* orthorhombic MgGe$_{14}$MoO$_{32}$ [Cmmm]: r²SCAN+rVV10 formation energy -1.96 eV per atom
* hexagonal PdBi intermetallic [P6$_3$/mmc]: DFT-PBE formation energy -0.31 eV per atom
* monoclinic ordered K$_{0.4}$Na$_{0.6}$N$_3$ [C2/m], (001) surface plane, another cut: r²SCAN+rVV10 (remark: may be polar) surface energy 1.96 J/m²
* tetragonal Cs$_3$CaSnCl$_7$ (cesium calcium tin chloride) [I4mm]: r²SCAN+rVV10 volume 34.4 Å³ per atom